Computed values

With DFT (PBEsol), we obtain for Al3P2As (P-4m2) (at 1 GPa) an atomic volume of 21.0 A^3/atom.

Calculations on Zn3CdS4 (Amm2) with Stillinger-Weber (force field) (remark: without LO-TO splitting) yield a highest Γ-point phonon frequency of 573 cm-1.

Calculations on tetragonal KRb4CuO2Se (P4/mmm, No. 123) with DFT (PBEsol) yield a calculated minimum direct energy gap of 0.882 eV.

Calculations on LuScZnIn (I4/mmm) (+1.5% biaxial strain in the (110) plane) with hybrid DFT (HSE06) yield a calculated bandgap of 0.00 eV.

Calculations on monoclinic In4Al2NSb5 (Pm, No. 6) with DFT (r2SCAN) yield an atomic volume of 29.3 A^3/atom.

Calculations on orthorhombic TaW3Mo4 (Pmmm, No. 47) (biaxially strained by +1.5% in the (100) plane) with hybrid DFT (HSE06) (remark: doubtful) yield an E_strained − E_unstrained of 12.94 meV atom⁻¹.

With PET-OMAD-S (machine-learned potential), we obtain for tetragonal YPd5Si (P4/mmm, No. 123) an atomic volume of 16.0 A^3/atom.

Calculations on monoclinic Ti3CuAl2 (P2/m, No. 10) with EAM (force field) (remark: without LO-TO splitting) yield a highest Γ-point phonon frequency of 315 cm-1.

Calculations on MgPtCuIn (F-43m) with hybrid DFT (HSE06) yield an incompressibility of 115 GPa.

With PET-OMat-S (machine-learned potential), we obtain for tetragonal Pd4PtAg4 (I4/mmm, No. 139) (uniaxially strained by +1% along [001]) a lowest Γ-point phonon frequency excluding acoustic modes (imaginary reported as negative) of 94.30 cm-1.

With hybrid DFT (HSE06), we obtain for monoclinic Ag2GeS3 (Cc, No. 9) (biaxially strained by +1% in the (010) plane) (remark: without LO-TO splitting) a highest Γ-point phonon frequency of 421 cm-1.

In experiments on CoSb2 (P21/c), the formation enthalpy is -54 kJ/mol (298 K). Calculations on CoSb2 (I4/mcm) with BLYP yield a formation energy per atom of 0.32 eV/atom.

Calculations on hexagonal Lu2TeSeH2 (P-6m2, No. 187) (2:2 superlattice) with TM yield an atomic volume of 16.4 A^3/atom.

Calculations on tetragonal Y4Ga2N (I4/mmm, No. 139) with vdW-DF2 yield a formation energy per atom of -0.83 eV/atom.

With DFT (PBEsol), we obtain for cubic PtAlSn (F-43m, No. 216) an incompressibility of 126 GPa.

Calculations on rhombohedral BaIr2Cu (R3m, No. 160) with DFT (PBEsol) (remark: without LO-TO splitting) yield a highest Γ-point phonon frequency of 225 cm-1.